DFT results

| Formula | Space group | Theory | Remark | Highest zone-center phonon frequency [cm-1] |
|---|---|---|---|---|
| BaZrPd2Sb2 | P-3m1 | PET-OMAD-S (machine-learned potential) | without LO-TO splitting | 180 |
| YNi2Ga | R-3m | MACE-MPA-0 (machine-learned potential) | without LO-TO splitting | 248 |
| Nb₈Ta | I4/mmm, No. 139 | SevenNet-l3i5 (machine-learned potential) | without LO-TO splitting | 191 |
| Zr₂Ge | P4/nmm, No. 129 | DFT-PBEsol | without LO-TO splitting | 253 |
| CoRuNb | P6₃/mmc, No. 194 | DFT-PBEsol | without LO-TO splitting | 259 |
| Pd₃La₃Ge | Imm2, No. 44 | SevenNet-l3i5 (machine-learned potential) | without LO-TO splitting | 212 |
| AgMg₂Ca₃ | P4/mmm, No. 123 | DFT-PBEsol | without LO-TO splitting | 208 |
| SnGaTi₄ | P6̄m2, No. 187 | DFT-PBEsol | without LO-TO splitting | 314 |
| CuNiBa₂ | R3m, No. 160 | MACE-MPA-0 (machine-learned potential) | without LO-TO splitting | 135 |
| Zn₃BeS₂Se₂ | R3m, No. 160 | SevenNet-0 (machine-learned potential) | without LO-TO splitting | 554 |
| inverse Heusler AlCoFe₂ | - | DFT (r2SCAN) | doubtful; without LO-TO splitting | 360 |
| Ta8Nb3 | C2/m | PET-OMat-S (machine-learned potential) | without LO-TO splitting | 172 |
| ordered InSe₀.₇₅S₀.₂₅ | Pm, No. 6 | MACE-MPA-0+D3(BJ) (machine-learned potential) | without LO-TO splitting | 268 |
| Ca5LaN4 | C2/m | DFT-PBEsol | without LO-TO splitting | 464 |
| SnZr₂ | I4/mcm, No. 140 | DFT-PBEsol | without LO-TO splitting | 258 |
| InGeTe₃ | R3̄, No. 148 | MACE-MPA-0+D3(BJ) (machine-learned potential) | without LO-TO splitting | 285 |
| GaIr₄Sc₅ | P4/mmm, No. 123 | DFT-PBEsol | without LO-TO splitting | 314 |
| In₂Hf₄BN | P3̄m1, No. 164 | PET-MAD-S 1.6 (machine-learned potential) | without LO-TO splitting | 583 |
| Al₆CuPt₃ | P3m1, No. 156 | PET-OMAD-S (machine-learned potential) | without LO-TO splitting | 377 |
| Al₃Rh | P6₃/mmc, No. 194 | PET-MAD-S 1.6 (machine-learned potential) | without LO-TO splitting | 383 |
| CaNi4Ge6 | I-42m | DFT-PBEsol | without LO-TO splitting | 312 |
| GaZr₂N | R3m, No. 160 | SevenNet-l3i5 (machine-learned potential) | without LO-TO splitting | 440 |
| SnZr₄PN₂ | P6̄m2, No. 187 | DFT-PBEsol | without LO-TO splitting | 506 |
| SnZrS₂Te₂ | Pm, No. 6 | rVV10 | without LO-TO splitting | 287 |
| Na₂RbSbO₄ | I4̄2m, No. 121 | DFT-PBEsol | without LO-TO splitting | 695 |
| Al₅Pd₂Ba | Immm, No. 71 | DFT-PBEsol | without LO-TO splitting | 422 |
| Ga₃Ni₂RhZr₃ | P6̄2m, No. 189 | DFT-PBEsol | without LO-TO splitting | 243 |
| BaPd4Ge4 | I4/m | MACE-MPA-0 (machine-learned potential) | without LO-TO splitting | 202 |
| AlCoRu | Cmcm, No. 63 | PET-OMat-S (machine-learned potential) | without LO-TO splitting | 397 |
| PtHfSi | P2₁/m, No. 11 | DFT-PBEsol | without LO-TO splitting | 394 |
| Pt2CuZn | R-3m | MACE-MPA-0 (machine-learned potential) | without LO-TO splitting | 221 |
| Nb4InC2Se | P-6m2 | PET-OMAD-S (machine-learned potential) | without LO-TO splitting | 637 |